Compound	Space group	Theory	Result
VMgO3	Cmcm	r2SCAN+U, with HSE06's ε∞	frequency of the highest optical mode at the Γ point (LO–TO splitting included) 1084 1/cm; birefringence Δn at zero frequency 0.442
BaSrNiWO6	F-43m	r2SCAN+U, with HSE06's ε∞	frequency of the highest optical mode at the Γ point (LO–TO splitting included) 842 1/cm
VCaO2	R-3m	r2SCAN, with HSE06's ε∞	frequency of the highest optical mode at the Γ point (LO–TO splitting included) 607 1/cm
VTiO4	Cmmm	r2SCAN+U, with HSE06's ε∞	frequency of the highest optical mode at the Γ point (LO–TO splitting included) 863 1/cm
YCrO3	Pnma	r2SCAN+U, with HSE06's ε∞	frequency of the highest optical mode at the Γ point (LO–TO splitting included) 730 1/cm; refractive index for light polarised along the slowest principal axis 2.16
pyrochlore Lu2V2O7	Fd-3m	r2SCAN+U, with HSE06's ε∞	frequency of the highest optical mode at the Γ point (LO–TO splitting included) 766 1/cm; refractive index for light polarised along the slowest principal axis 2.35
α-gadolinium molybdate	-	r2SCAN+U+rVV10, with HSE06's ε∞	frequency of the highest optical mode at the Γ point (LO–TO splitting included) 965 1/cm; total width Δω of the hyperbolic spectral ranges 471 1/cm
FeTiO3	Cc	r2SCAN+U, with HSE06's ε∞	frequency of the highest optical mode at the Γ point (LO–TO splitting included) 801 1/cm; refractive index for light polarised along the slowest principal axis 2.43
MnNaRb2F6	I4/mmm	r2SCAN+U, with HSE06's ε∞	frequency of the highest optical mode at the Γ point (LO–TO splitting included) 614 1/cm; birefringence Δn at zero frequency 0.02
GaFeMnO4	Imma	r2SCAN+U, with HSE06's ε∞	frequency of the highest optical mode at the Γ point (LO–TO splitting included) 666 1/cm; refractive index for light polarised along the slowest principal axis 2.14
MnAg2SiS4	I-4	r2SCAN, with HSE06's ε∞	frequency of the highest optical mode at the Γ point (LO–TO splitting included) 527 1/cm
Li4V7O12	P21	r2SCAN+U, with HSE06's ε∞	frequency of the highest optical mode at the Γ point (LO–TO splitting included) 736 1/cm; refractive index for light polarised along the slowest principal axis 2.81
calcite-type vanadium borate	R-3c	r2SCAN+U, with HSE06's ε∞	frequency of the highest optical mode at the Γ point (LO–TO splitting included) 1381 1/cm; birefringence Δn at zero frequency 0.0779
V4Sr4O11	Pm	r2SCAN+U, with HSE06's ε∞	frequency of the highest optical mode at the Γ point (LO–TO splitting included) 790 1/cm; birefringence Δn at zero frequency 2.001
CaLaFeMoO6	Pc	r2SCAN+U, with HSE06's ε∞	frequency of the highest optical mode at the Γ point (LO–TO splitting included) 710 1/cm; refractive index for light polarised along the slowest principal axis 2.67
Bi2FeS4	Pnma	r2SCAN, with HSE06's ε∞	frequency of the highest optical mode at the Γ point (LO–TO splitting included) 335 1/cm
double perovskite CoSr2TeO6	-	r2SCAN+U, with HSE06's ε∞	frequency of the highest optical mode at the Γ point (LO–TO splitting included) 740 1/cm; inverse effective dielectric constant (1/ε_∞ − 1/ε_0) 0.196
NbMnCl6	P-31c	r2SCAN+U, with PBEsol+U's ε∞	frequency of the highest optical mode at the Γ point (LO–TO splitting included) 352 1/cm; refractive index for light polarised along the slowest principal axis 1.94
PtCuLa4Ba2O10	Cmmm	r2SCAN+U, with HSE06's ε∞	frequency of the highest optical mode at the Γ point (LO–TO splitting included) 698 1/cm; birefringence Δn at zero frequency 0.596
BiNiO5As	P-1	r2SCAN+U, with HSE06's ε∞	frequency of the highest optical mode at the Γ point (LO–TO splitting included) 886 1/cm
NiGeO2	P1	r2SCAN+U, with HSE06's ε∞	frequency of the highest optical mode at the Γ point (LO–TO splitting included) 797 1/cm
V4MnCoO12	C2	r2SCAN+U, with HSE06's ε∞	frequency of the highest optical mode at the Γ point (LO–TO splitting included) 1024 1/cm; birefringence Δn at zero frequency 0.571
V2SiO4	Fd-3m	r2SCAN+U, with HSE06's ε∞	frequency of the highest optical mode at the Γ point (LO–TO splitting included) 946 1/cm; spectral width with ε′ < 0 between 770 and 1250 cm⁻¹ 111.4 1/cm
gamma-WFe2O6	-	r2SCAN+U, with HSE06's ε∞	frequency of the highest optical mode at the Γ point (LO–TO splitting included) 848 1/cm; refractive index for light polarised along the slowest principal axis 2.52
V2AgO6	P-1	r2SCAN, with HSE06's ε∞	frequency of the highest optical mode at the Γ point (LO–TO splitting included) 932 1/cm; refractive index for light polarised along the slowest principal axis 2.94
Ni9ZnO10	P-1	r2SCAN+U, with HSE06's ε∞	frequency of the highest optical mode at the Γ point (LO–TO splitting included) 591 1/cm
CrFe3Zn2O8	R-3m	r2SCAN+U, with HSE06's ε∞	frequency of the highest optical mode at the Γ point (LO–TO splitting included) 670 1/cm; birefringence Δn at zero frequency 0.312
Ni2Co(PO4)2	P21/c	r2SCAN+U, with HSE06's ε∞	frequency of the highest optical mode at the Γ point (LO–TO splitting included) 1156 1/cm
W3Bi17O34	P1	r2SCAN+U+rVV10, with HSE06's ε∞	frequency of the highest optical mode at the Γ point (LO–TO splitting included) 880 1/cm; total width Δω of the hyperbolic spectral ranges 596 1/cm
WTiCa2O6	P21/c	r2SCAN+U+rVV10, with HSE06's ε∞	frequency of the highest optical mode at the Γ point (LO–TO splitting included) 763 1/cm; total width Δω of the hyperbolic spectral ranges 193 1/cm
inverse trirutile WCr2O6	-	r2SCAN, with HSE06's ε∞	frequency of the highest optical mode at the Γ point (LO–TO splitting included) 848 1/cm; refractive index for light polarised along the slowest principal axis 2.47
V4Ni2O9	Cc	r2SCAN+U, with HSE06's ε∞	frequency of the highest optical mode at the Γ point (LO–TO splitting included) 749 1/cm; refractive index for light polarised along the slowest principal axis 2.61